DFT results

formula & space group & functional & result \\
\hline
CaAg$_{2}$GeSe$_{4}$ & I222 & r²SCAN+rVV10 & electron density of states mass 0.41 m_e; effective density of conduction states at 300 K 6.5e+18 per cm³; distance to the next conduction band 1.22 eV; hole mass 0.34 m_e; hole density of states mass 0.39 m_e; effective density of valence states at 300 K 6.1e+18 per cm³ \\
Bi3Ir & Im-3 & r²SCAN+rVV10 & interband ε2 (3 eV) 17; interband ε2 (5 eV) 7.7 \\
Ba$_{5}$MgGa$_{2}$ & I4/mcm & r2SCAN & nearest neighbours (Ga–Ga) 2.54 Å; nearest neighbours (Ba–Ga) 3.53 Å; nearest neighbours (Ba–Mg) 3.87 Å \\
La8P3Se4S & R-3m & r²SCAN+rVV10 & shear modulus 43.1 GPa; Young's modulus 109 GPa; Poisson ratio 0.27; density 5.84 g/cm³; hydrostatic bulk modulus 77.3 GPa; universal anisotropy index 1.6 \\
LaAu$_{2}$InGe & P4/nmm & r2SCAN & states at Fermi level with spin-orbit coupling 0.34 per eV per atom \\
K2Tl3Cl5 & C2/m & r²SCAN+rVV10 & hole mass (normal to the bc plane) 2.1 m_e; hole mass (along c) 5.6 m_e; hole mass (along b) 8.4 m_e \\
LaTaGe$_{3}$ & P6$_{3}$/mmc & r2SCAN & nearest neighbours (Ge–Ge) 2.55 Å; nearest neighbours (Ta–Ge) 2.65 Å; nearest neighbours (La–Ge) 3.21 Å \\
AgAl(SO$_{4}$)$_{2}$ & C2/m & r2SCAN & electrons per atom (filled shells, O 2p) 4.9; band centre from the valence band top (filled shells, O 2p) -4.22 eV \\
Ba$_{2}$CrNbO$_{6}$ & Fm$\bar{3}$m & r²SCAN+U & gap slope with pressure -22.1 meV/GPa; theoretical gap slope with log volume 3.76 eV; theoretical least direct gap slope with log volume 3.23 eV; log moment slope with log volume 0.26; hydrostatic bulk modulus 170 GPa \\
PaNi$_{2}$H$_{6}$ & P6/mmm & r2SCAN & absorption of a small sphere in water (400 to 700 nm) 18 μm²/μm³; absorption of a small sphere in water (700 to 1350 nm) 7.8 μm²/μm³ \\
SrCu$_{3}$Se$_{3}$ & R$\bar{3}$ & r2SCAN & electrons per atom (filled shells, Cu 3d) 9.7; band centre from the Fermi level (filled shells, Cu 3d) -2.11 eV; electrons per atom (filled shells, Se 4p) 5.0; band centre from the Fermi level (filled shells, Se 4p) -3.31 eV \\
Ta$_{4}$AlC$_{2}$P & P$\bar{6}$m2 & r2SCAN & field gradient Vzz (Al) -4.22 ×10²¹ V/m²; field gradient's asymmetry (Al) 0.00; quadrupole coupling size (Al) 15.0 MHz; highest NQR line (Al) 4.49 MHz; field gradient Vzz (C) 0.20 ×10²¹ V/m²; field gradient's asymmetry (C) 0.00 \\